- TiPdIrAu (I-4m2): DFT (PBEsol) lowest optical phonon at the zone centre (negative if imaginary) 115.3 cm⁻¹, resistivity from phonons at 300 K (in the basal plane) 22.09 μΩ cm, resistivity from phonons at 300 K (along c) 11.00 μΩ cm, electron-phonon coupling constant λ 0.283, electrons' mean free path at 300 K 8.911 nm
- MgHfPtZn (F-43m), 15 GPa: optPBE-vdW lowest optical phonon at the zone centre (negative if imaginary) 121.9 cm⁻¹
- BeZnGe2As4 (I-4), -1% axial strain in the [110] direction: DFT (r2SCAN) lowest optical phonon at the zone centre (negative if imaginary) 90.12 cm⁻¹
- gamma-SeO2: rVV10 lowest optical phonon at the zone centre (negative if imaginary) 24.24 cm⁻¹
- BaSr3O4 (Pm-3m), 2 GPa: DFT (PBEsol) lowest optical phonon at the zone centre (negative if imaginary) 78.96 cm⁻¹, mean lattice thermal conductivity at 300 K 4.841 W/(m K), mean lattice thermal conductivity at 300 K with a single isotope of each element 4.850 W/(m K)
- 3R-InSe: r2SCAN+D3(BJ) lowest optical phonon at the zone centre (negative if imaginary) 40.45 cm⁻¹
- La6Cu2SiGeSe14 (P3), -1.2% axial strain in the [1-100] direction: DFT (PBEsol) lowest optical phonon at the zone centre (negative if imaginary) 44.18 cm⁻¹
- YTlTe2 (R-3m): DFT (r2SCAN) lowest optical phonon at the zone centre (negative if imaginary) 42.08 cm⁻¹, mean electronic relative permittivity 8.626, long-wavelength refractive index (mean over directions) 2.937
- V10InGa (C2/m): DFT (r2SCAN) lowest optical phonon at the zone centre (negative if imaginary) 80.43 cm⁻¹
- Li2GeO3 (Cc): DFT (r2SCAN) lowest optical phonon at the zone centre (negative if imaginary) 135.2 cm⁻¹
- SrCa2Ga (P4mm): DFT (PBEsol) lowest optical phonon at the zone centre (negative if imaginary) 81.90 cm⁻¹, resistivity from phonons at 300 K (in the basal plane) 34.21 μΩ cm, resistivity from phonons at 300 K (along c) 34.76 μΩ cm, electron-phonon coupling constant λ 0.354, electrons' mean free path at 300 K 7.160 nm
- Ag2ScBO4 (I-4): DFT (r2SCAN) lowest optical phonon at the zone centre (negative if imaginary) 62.28 cm⁻¹, mean electronic relative permittivity 4.581, long-wavelength refractive index (mean over directions) 2.140
- SrH2GeO2BrCl (Cm): DFT (PBEsol) lowest optical phonon at the zone centre (negative if imaginary) -149.8 cm⁻¹, mean electronic relative permittivity 4.112, long-wavelength refractive index (mean over directions) 2.028
- NiB2 (Pmmn): DFT (PBEsol) lowest optical phonon at the zone centre (negative if imaginary) 162.6 cm⁻¹
- InCl2Br (C2/m): DFT (LDA) lowest optical phonon at the zone centre (negative if imaginary) 53.47 cm⁻¹
- β-PbO2, +0.5% equibiaxial strain in (110): DFT (PBEsol) lowest optical phonon at the zone centre (negative if imaginary) 16.38 cm⁻¹
- GaNbF6 (Fm-3m): N12 lowest optical phonon at the zone centre (negative if imaginary) 17.96 cm⁻¹
- Sc3Au2Zn (P4/mmm): DFT (PBEsol) lowest optical phonon at the zone centre (negative if imaginary) 55.83 cm⁻¹
- KLa2NbO6 (C2/m), +2% biaxial strain in the (001) plane, other dimensions held: DFT (PBEsol) lowest optical phonon at the zone centre (negative if imaginary) 81.73 cm⁻¹
- NbAuAl (P-6m2), with the lattice vectors of HfAuAl: MACE-MPA-0 (machine-learned potential) lowest optical phonon at the zone centre (negative if imaginary) 62.95 cm⁻¹
- ZrAuIn2 (P4/mmm): MACE-MPA-0 (machine-learned potential) lowest optical phonon at the zone centre (negative if imaginary) 48.13 cm⁻¹
- FrLuS2 (P63/mmc): DFT (r2SCAN) lowest optical phonon at the zone centre (negative if imaginary) 34.33 cm⁻¹, mean electronic relative permittivity 4.866, long-wavelength refractive index (mean over directions) 2.206, birefringence (extraordinary less ordinary index) -0.081
- BCl (P42/nmc), 1.5 GPa: DFT (LDA) lowest optical phonon at the zone centre (negative if imaginary) -40.87 cm⁻¹
- EuZnSi (P63/mmc): DFT (r2SCAN) lowest optical phonon at the zone centre (negative if imaginary) 82.04 cm⁻¹